| Formula | Case | Theory | Remark | Result |
|---|---|---|---|---|
| amorphous HfO2 on amorphous InGaZnO4 | Zn atom (bonded to 4 O at 1.90 to 2.05 Å; 3.6 Å from the defect's centre; 1.2 Å into the amorphous HfO2 from the interface) at an O vacancy (charge 0; 2.4 Å into the amorphous InGaZnO4 from the interface) in a stack | HSE06 ΔSCF | atoms' shifts narrowly missed their lab check; one small model of the interface; includes a wider rearrangement of the stack; atoms move off their sites; the band offset between the layers probably has the wrong sign | core-level Zn 2p binding-energy shift (relative to the mean line inside the amorphous InGaZnO4 without the defect) -0.29 eV |
| a-GaZnO (Ga:Zn = 1:1) | Zn atom (with a share of the trapped electrons; neighbours O at 2.02, 2.06 and 2.09 Å; nearest metal Ga at 2.52 Å; 1.53 Å from the defect) at an O vacancy (charge 0; the missing O was bonded to 2 Ga and 1 Zn; nearest metals Zn at 1.5 Å, Ga at 1.6 Å, Ga at 2.5 Å, Zn at 3.0 Å and Ga at 3.3 Å) | r2SCAN ΔSCF | not checked against measurements; a learned potential made the glass | core-level Zn 2p binding-energy shift (relative to its element's mean in the defect-free film) 0.27 eV |
| a-GaZnO (Ga:Zn = 2:1) | Zn atom (with a share of the trapped electrons; neighbours O at 2.01, 2.10 and 2.11 Å; nearest metal Ga at 2.40 Å; 1.58 Å from the defect) at an O vacancy with one H 2.5 Å away (charge -1; as H on metal; the missing O was bonded to 2 Ga and 2 Zn; the metals nearest to the vacant site are Zn at 1.6 Å, Ga at 2.1 Å, Ga at 2.2 Å, Zn at 2.4 Å and Ga at 3.6 Å) | r2SCAN ΔSCF | not checked against measurements; a learned potential made the glass; metals trap two of the electrons; without the cell's charged background, about 0.2 eV higher per unit of positive charge | core-level Zn 2p binding-energy shift (relative to its element's mean in the defect-free film) -0.06 eV |
| bilayer of a-Al<sub>2</sub>O<sub>3</sub> on top of a-InGaZn<sub>4</sub>O<sub>7</sub> | added Zn atom (bonded to 4 O at 1.92 to 2.11 Å; 2.1 Å into the amorphous Al2O3 from the interface) at Zn on Al's site (charge -1; 2.1 Å into the amorphous Al2O3 from the interface) in a stack | HSE06 ΔSCF | atoms' shifts narrowly missed their lab check; one small model of the interface; includes this model's interface dipole | core-level Zn 2p binding-energy shift (relative to the mean line inside the amorphous InGaZn4O7 without the defect) -0.32 eV |
| a-InGaZnO (In:Ga:Zn = 4:1:1) | Zn atom (neighbours O at 1.92, 1.97, 2.02 and 2.03 Å; nearest metal In at 2.91 Å; 1.92 Å from the defect) at an O vacancy (charge +2; the missing O was bonded to 2 In and 1 Zn; nearest metals Zn at 1.9 Å, In at 1.9 Å, In at 2.3 Å, In at 3.1 Å and In at 3.2 Å) | LAK ΔSCF on r2SCAN geometries | not checked against measurements; a learned potential made the glass; without the cell's charged background, about 0.2 eV higher per unit of positive charge | core-level Zn 2p binding-energy shift (relative to its element's mean in the defect-free film) 0.10 eV |
| a-InZnO (In:Zn = 1:3) | Zn atom (neighbours O at 1.93, 1.94 and 1.96 Å; H at 1.68 Å; nearest metal Zn at 2.70 Å; 1.68 Å from the defect) at interstitial H (charge -1; as H on metal; nearest metals Zn at 1.7 Å, In at 1.9 Å, Zn at 2.2 Å, In at 2.5 Å and Zn at 2.9 Å) | r2SCAN ΔSCF | not checked against measurements; a learned potential made the glass; usually not the lowest form at this charge; without the cell's charged background, about 0.2 eV higher per unit of positive charge | core-level Zn 2p binding-energy shift (relative to its element's mean in the defect-free film) -0.08 eV |
| a-GaZnO (Ga:Zn = 1:2) | Zn atom (neighbours O at 1.89, 1.98 and 1.99 Å; nearest metal Zn at 2.72 Å; 2.09 Å from the defect) at an O vacancy (charge +2; the missing O was bonded to 1 Ga and 3 Zn; nearest metals Zn at 2.1 Å, Ga at 2.3 Å, Zn at 2.5 Å, Zn at 2.7 Å and Zn at 2.9 Å) | HSE06 ΔSCF on r2SCAN geometries | not checked against measurements; a learned potential made the glass; includes a lasting rearrangement of the glass; without the cell's charged background, about 0.2 eV higher per unit of positive charge | core-level Zn 2p binding-energy shift (relative to its element's mean in the defect-free film) 1.04 eV |
| a-InZnO (In:Zn = 1:2) | Zn atom (neighbours O at 1.95, 1.96 and 2.03 Å; H at 1.60 Å; nearest metal Zn at 2.69 Å; 1.6 Å from the defect) at interstitial H (charge -1; as H on metal; nearest metals Zn at 1.6 Å, In at 1.8 Å, Zn at 2.4 Å, Zn at 2.9 Å and Zn at 3.1 Å) | LAK ΔSCF on r2SCAN geometries | not checked against measurements; a learned potential made the glass; usually not the lowest form at this charge; without the cell's charged background, about 0.2 eV higher per unit of positive charge | core-level Zn 2p binding-energy shift (relative to its element's mean in the defect-free film) 0.06 eV |
| amorphous In-Zn oxide (In:Zn = 1:5) | Zn atom (with a share of the trapped electrons; neighbours O at 1.98, 2.00 and 2.18 Å; nearest metal Zn at 2.46 Å; 1.67 Å from the defect) at an O vacancy (charge 0; the missing O was bonded to 4 Zn; nearest metals Zn at 1.7 Å, Zn at 1.7 Å, Zn at 1.8 Å, Zn at 2.4 Å and Zn at 3.2 Å) | LAK ΔSCF on r2SCAN geometries | not checked against measurements; a learned potential made the glass | core-level Zn 2p binding-energy shift (relative to its element's mean in the defect-free film) 0.25 eV |
| a-InZnO (In:Zn = 1:1) | Zn atom (neighbours O at 1.93, 1.94 and 1.97 Å; H at 1.67 Å; nearest metal Zn at 2.72 Å; 1.67 Å from the defect) at an O vacancy holding two H (charge 0; as two H on metals; the missing O was bonded to 3 In; nearest metals In at 1.9 Å, In at 2.3 Å, In at 2.4 Å, Zn at 3.2 Å and Zn at 3.3 Å) | HSE06 ΔSCF on r2SCAN geometries | not checked against measurements; a learned potential made the glass; includes a lasting rearrangement of the glass | core-level Zn 2p binding-energy shift (relative to its element's mean in the defect-free film) -0.21 eV |
| a-GaZnO (Ga:Zn = 1:5) | Zn atom (neighbours O at 1.92, 2.00 and 2.09 Å; H at 1.67 Å; nearest metal Zn at 2.87 Å; 1.67 Å from the defect) at an O vacancy holding two H (charge +2; as one H on metal and a hydroxyl; the missing O was bonded to 4 Zn; nearest metals Zn at 1.9 Å, Zn at 1.9 Å, Zn at 2.3 Å, Zn at 2.9 Å and Zn at 3.1 Å) | r2SCAN ΔSCF | not checked against measurements; a learned potential made the glass; without the cell's charged background, about 0.2 eV higher per unit of positive charge | core-level Zn 2p binding-energy shift (relative to its element's mean in the defect-free film) 0.97 eV |
| amorphous Al2O3 on amorphous InGa3Zn2O8 | Zn atom (bonded to 4 O at 1.89 to 2.10 Å; 1.3 Å from the defect's centre; 2.1 Å into the amorphous InGa3Zn2O8 from the interface) at a Ga vacancy with added H (charge -2; 1.6 Å into the amorphous InGa3Zn2O8 from the interface) in a stack | PBEsol ΔSCF on HSE06 geometries | atoms' shifts narrowly missed their lab check; one small model of the interface; includes a wider rearrangement of the stack; atoms move off their sites | core-level Zn 2p binding-energy shift (relative to the mean line inside the amorphous InGa3Zn2O8 without the defect) -0.72 eV; initial-state part of the Zn 2p shift (relative to the mean line inside the amorphous InGa3Zn2O8 without the defect) -0.89 eV; final-state (screening) part of the Zn 2p shift (relative to the mean line inside the amorphous InGa3Zn2O8 without the defect) 0.17 eV |
| am-InGaZnO<sub>4</sub> | Zn atom (with a share of the trapped electrons; neighbours O at 2.06, 2.16, 2.17 and 2.26 Å; nearest metal Ga at 2.60 Å; 1.94 Å from the defect) at an O vacancy holding one H (charge -1; as H on metal; the missing O was bonded to 2 Ga and 1 Zn; nearest metals Ga at 1.4 Å, Zn at 1.9 Å, Ga at 2.3 Å, Ga at 3.0 Å and Zn at 3.4 Å) | r2SCAN ΔSCF | not checked against measurements; a learned potential made the glass; it may ionize in a larger cell; metals trap two of the electrons, and in HSE06 such forms are almost never as stable as charge +1; without the cell's charged background, about 0.2 eV higher per unit of positive charge | core-level Zn 2p binding-energy shift (relative to its element's mean in the defect-free film) -0.45 eV |
| amorphous In-Ga-Zn oxide (In:Ga:Zn = 1:1:2) | Zn atom (neighbours O at 1.94, 1.99 and 2.04 Å; H at 1.64 Å; nearest metal Zn at 2.70 Å; 1.64 Å from the defect) at an O vacancy with one H 2.1 Å away (charge -1; as H on metal; the missing O was bonded to 2 Ga and 1 Zn; the metals nearest to the vacant site are Ga at 1.4 Å, Ga at 1.4 Å, Zn at 2.1 Å, In at 3.1 Å and Zn at 3.1 Å) | r2SCAN ΔSCF | not checked against measurements; a learned potential made the glass; metals trap two of the electrons, and in HSE06 such forms are almost never as stable as charge +1; without the cell's charged background, about 0.2 eV higher per unit of positive charge | core-level Zn 2p binding-energy shift (relative to its element's mean in the defect-free film) -0.18 eV |
| a-InGaZnO (In:Ga:Zn = 5:1:3) | Zn atom (neighbours O at 2.00, 2.01, 2.03, 2.04 and 2.48 Å; nearest metal Zn at 2.80 Å), pristine, quenched model 6 | LAK ΔSCF on r2SCAN geometries | not checked against measurements; a learned potential made the glass | core-level Zn 2p binding-energy shift (relative to its element's mean in the defect-free film) 0.07 eV |
| amorphous In-Ga-Zn oxide (In:Ga:Zn = 2:1:1) | Zn atom (with a share of the trapped electrons; neighbours O at 1.88, 2.04 and 2.27 Å; nearest metal In at 2.80 Å; 1.6 Å from the defect) at an O vacancy with one H 2.6 Å away (charge -1; as H on metal; the missing O was bonded to 2 In and 2 Zn; the metals nearest to the vacant site are Zn at 1.6 Å, In at 1.9 Å, In at 2.1 Å, Zn at 2.5 Å and Zn at 3.5 Å) | HSE06 ΔSCF on r2SCAN geometries | not checked against measurements; a learned potential made the glass; metals trap two of the electrons, and in HSE06 such forms are almost never as stable as charge +1; without the cell's charged background, about 0.2 eV higher per unit of positive charge | core-level Zn 2p binding-energy shift (relative to its element's mean in the defect-free film) 0.40 eV |
| a-InGaZnO (In:Ga:Zn = 1:1:4) | Zn atom (with a share of the trapped electrons; neighbours O at 2.04, 2.07 and 2.11 Å; nearest metal Zn at 2.67 Å; 1.57 Å from the defect) at an O vacancy with one H 3.4 Å away (charge -1; as H on metal; the missing O was bonded to 1 Ga and 2 Zn; the metals nearest to the vacant site are Zn at 1.6 Å, Zn at 1.7 Å, Zn at 2.1 Å, Zn at 2.2 Å and Zn at 3.3 Å) | HSE06 ΔSCF on r2SCAN geometries | not checked against measurements; a learned potential made the glass; it may ionize in a larger cell; metals trap two of the electrons, and in HSE06 such forms are almost never as stable as charge +1; includes a lasting rearrangement of the glass; without the cell's charged background, about 0.2 eV higher per unit of positive charge | core-level Zn 2p binding-energy shift (relative to its element's mean in the defect-free film) -0.08 eV |
| a-InGaZnO (In:Ga:Zn = 5:1:6) | Zn atom (neighbours O at 1.92, 1.94, 1.96 and 2.10 Å; nearest metal Zn at 3.05 Å; 1.87 Å from the defect) at an O vacancy (charge +2; the missing O was bonded to 1 In, 1 Ga and 2 Zn; nearest metals Zn at 1.9 Å, Zn at 2.2 Å, Ga at 2.4 Å, In at 2.6 Å and Zn at 3.1 Å) | LAK ΔSCF on r2SCAN geometries | not checked against measurements; a learned potential made the glass; without the cell's charged background, about 0.2 eV higher per unit of positive charge | core-level Zn 2p binding-energy shift (relative to its element's mean in the defect-free film) 0.35 eV |
| a-InGaZnO (In:Ga:Zn = 1:3:6) | Zn atom (with a share of the trapped electrons; neighbours O at 1.95, 2.01 and 2.04 Å; nearest metal In at 2.60 Å; 4.8 Å from the defect) at interstitial H (charge -1; as a hydroxyl; nearest metals Ga at 2.5 Å, Zn at 2.7 Å, Ga at 2.8 Å, Zn at 2.9 Å and In at 2.9 Å) | r2SCAN ΔSCF | not checked against measurements; a learned potential made the glass; metals trap two of the electrons, and in HSE06 such forms are almost never as stable as charge +1; includes a lasting rearrangement of the glass; without the cell's charged background, about 0.2 eV higher per unit of positive charge | core-level Zn 2p binding-energy shift (relative to its element's mean in the defect-free film) 0.03 eV |
| amorphous In-Ga-Zn oxide (In:Ga:Zn = 2:1:3) | Zn atom (with a share of the trapped electrons; neighbours O at 1.97, 2.00 and 2.01 Å; nearest metal In at 2.65 Å; 2.88 Å from the defect) at an O vacancy holding one H (charge -1; as H on metal; the missing O was bonded to 1 Ga and 3 Zn; nearest metals Ga at 1.8 Å, Zn at 1.9 Å, Zn at 2.5 Å, Zn at 2.9 Å and Zn at 3.3 Å) | HSE06 ΔSCF on r2SCAN geometries | not checked against measurements; a learned potential made the glass; it may ionize in a larger cell; metals trap two of the electrons, and in HSE06 such forms are almost never as stable as charge +1; without the cell's charged background, about 0.2 eV higher per unit of positive charge | core-level Zn 2p binding-energy shift (relative to its element's mean in the defect-free film) -0.53 eV |
| α-aluminum oxide | C<sub>O</sub>-Zn<sub>Al</sub>, charge +1, atom: Zn with 5 O at 1.86 to 2.32 Å and 1 C at 2.01 Å, part of the defect | r2SCAN ΔSCF | such values missed their lab check, which had only other elements | core-level Zn 2p binding-energy shift (relative to Zn on Al's site at charge -1) 1.25 eV; initial-state part of the Zn 2p shift (relative to Zn on Al's site at charge -1) 1.81 eV; final-state (screening) part of the Zn 2p shift (relative to Zn on Al's site at charge -1) -0.56 eV |
| bilayer of a-HfO<sub>2</sub> on top of a-In<sub>3</sub>GaZn<sub>2</sub>O<sub>8</sub> | Zn atom (bonded to 4 O at 1.86 to 2.02 Å; 2.0 Å from the defect's centre; 1.9 Å into the amorphous In3GaZn2O8 from the interface) at N on O's site with added H (charge +5; spin moment 1 μB; 1.8 Å into the amorphous In3GaZn2O8 from the interface) in a stack | r2SCAN ΔSCF on HSE06 geometries | atoms' shifts narrowly missed their lab check; one small model of the interface; the mean of any spin-split line; includes a wider rearrangement of the stack; atoms move off their sites | core-level Zn 2p binding-energy shift (relative to the same atom without the defect) 1.18 eV |
| a-InGaZnO (In:Ga:Zn = 1:4:1) | metal with a share of the trapped electrons at interstitial H (charge -1; with two electrons trapped on metals) | LAK ΔSCF on r2SCAN geometries | not checked against measurements; a learned potential made the glass; without the cell's charged background, about 0.2 eV higher per unit of positive charge; some sites may ionize in a larger cell; some sites include a lasting rearrangement of the glass; most sites are probably less stable than at charge +1 | core-level Zn 2p binding-energy shift (relative to its element's mean in the defect-free film, mean over 6 sites where that is Zn) -0.31 eV; core-level Zn 2p binding-energy shift (relative to its element's mean in the defect-free film, lowest of 6 sites where that is Zn) -0.54 eV; core-level Zn 2p binding-energy shift (relative to its element's mean in the defect-free film, highest of 6 sites where that is Zn) 0.04 eV |
| zinc(II) selenide | H<sub>i</sub>-H<sub>i</sub>, charge 0, atom: Zn with 4 Se at 2.44 to 2.46 Å, 4.6 Å from the defect | HSE06 ΔSCF on r2SCAN geometries | such values missed their lab check, which had only other elements | core-level Zn 2p binding-energy shift (relative to the perfect crystal) -0.02 eV |